First-principles data

formula; space group; case; method; remark; result; experimental value
CrB-type niobium monoboride; Cmcm; phosphorus dopant on a boron site, 1-in-14 replacement; PBEsol; -; substitutional energy 0.54 eV; -
tetragonal Ir5Ge7; I4mm; neutral missing germanium atom (site 2 of 3), periodic cell with 36 atoms; PBEsol; -; density of states N(E) averaged over approximately E_F ± 0.4 eV 0.419 states/eV per atom; -
hexagonal ScAuIn; P-6m2; (11-20) face, 7.0-Å-thick slab; r2SCAN+SOC; -; work function φ 4.19 eV; -
cubic Ti2CrCo; Fm-3m; -; MACE-MPA-0 (machine-learned potential); -; lowest ω_opt(Γ) (< 0 if imaginary) 211.9 cm^-1; -
orthorhombic Sc2Cu2Sn; Cmmm; (110) face, 11.9-Å-thick slab; rMS-RPBEl; doubtful: it includes the strain energy of another functional's geometry; surface formation energy 1.48 J/m^2; -
tetragonal KLi2SbSe4; I-42m; (100) face, 7.0-Å-thick slab; HSE06; -; surface formation energy 0.19 J/m^2; -
monoclinic Co2Ag2CuRu; C2/m; -; SOGGA11; -; "density of states N(E) averaged over approximately E_F ± 0.4 eV 1.038 states/eV per atom; spin polarisation near the Fermi level -35.91 %; maximum spin magnetic moment on a single atom 1.811 μ_B"; -
SrPt2B; P3212; -; LDA; -; density of states N(E) averaged over approximately E_F ± 0.4 eV 0.356 states/eV per atom; -
MgCdIn4O8; R3m; neutral Mg-on-In antisite (6-fold site), 28-atom cell; PBEsol; -; "total spin moment m_s of the cell 1 μ_B; maximum spin magnetic moment on a single atom 0.166 μ_B"; -
elpasolite K2NaFeF6; -; neutral missing sodium atom, 40-atom host supercell, chemical potentials taken from the elemental phases; WC; doubtful: it includes the strain energy of another functional's geometry; E_form 4.39 eV; -
orthorhombic Cu2GeSeTe2; Imm2; (100) face, 4.2-Å-thick slab; HSE06; -; E_vac − E_CBM 3.76 eV; -
triclinic Mg2Hg3Zn2SbTe6; P1; middle impurity pair; HSE06; doubtful: it includes the strain energy of another functional's geometry; energy of the pair relative to the two isolated defects 0.131 eV; -
monoclinic In2Al5GaTeSe3S4; Cm; -; r2SCAN+D3(BJ); -; theoretical E_gap 0.35 eV; -
hexagonal sodium peroxide; P6_3/mmc; sulfur dopant on an oxygen site, 1-in-16 replacement; r²SCAN; -; "unit-cell edge length a 3.743 Å; cell length c 8.467 Å; mean nearest-neighbor distance d_NN of the dopant site 1.736 Å; relative variation of the volume per atom 5.297 %"; -
orthorhombic CuGe2As3; Imm2; (010) face, 5.9-Å-thick slab; HISS+SOC; -; work function φ 5.25 eV; -
beta-beryllium oxide; -; selenium dopant on a beryllium site, x_Se = 3.12%; DSH; -; "theoretical width of the largest electronic gap close to E_F 5.314 eV; theoretical gap between the highest occupied and lowest unoccupied levels 5.314 eV"; undoped BeO (wurtzite, P63mc): band gap 10.63 eV (77 K, direct)
rhombohedral Mg2IrCu3; R-3m; neutral boron in an interstitial position, periodic cell with 24 atoms; rSCAN; -; density of states N(E) averaged over approximately E_F ± 0.4 eV 0.327 states/eV per atom; -
monoclinic HfSn3O8; P2; -; HSE06; -; theoretical E_gap 4.18 eV; -
orthorhombic SrPdPt2O6; Cmmm; copper dopant on a palladium site, 1-in-4 replacement; HSE06; doubtful: it includes the strain energy of another functional's geometry; substitutional energy 0.02 eV; -
Fe2Pd3Ni3; Pmmm; neutral Pd-on-Fe antisite, 32-atom cell; PBEsol; -; "average outward relaxation of the first-neighbor shell around the defect 0.048 Å; greatest distance moved by any host atom 0.076 Å"; -
monoclinic ZrTeS4; C2/m; -; r2SCAN+D3(BJ); -; E_form -0.94 eV atom⁻¹; -
tetragonal NiAl2; I4/mmm; -; r²SCAN; -; "unit-cell edge length a 3.998 Å; cell length c 11.18 Å"; -
tetragonal Co2NiB; I-4; (110) face, 11.8-Å-thick slab; PET-OMat-S (machine-learned potential); doubtful: the cells may differ in a second way, such as a distortion that only some of them made, so their differences needn't come from the stated change; surface formation energy 2.21 J/m^2; -
tetragonal SrNbNO2; P4mm; carbon dopant on a nitrogen site, 1-in-8 replacement; MACE-MPA-0 (machine-learned potential); -; substitutional energy 3.13 eV; -